| formula | symmetry | case | method | remark | result | experimental value |
|---|---|---|---|---|---|---|
| Al1 In1 N3 Sc1 | P3m1, No. 156 | - | PBEsol | doubtful | hole eff. mass (directional harmonic avg.) 0.701 m₀ | - |
| fcc calcium | Fm-3m, No. 225 | - | PBE | - | incompressibility 17 GPa | bulk modulus 17.6 GPa |
| Hf2ZrCN2 | P-3m1 | - | PW91 | - | density of states within about 0.2 eV of the Fermi energy 0.275 states/eV per atom | - |
| wurtzite beryllium oxide | - | -1.5% biaxial strain in the (0001) plane | PBEsol | - | incompressibility 240 GPa | unstrained BeO (P63mc): bulk modulus 220.1 GPa (adiabatic) |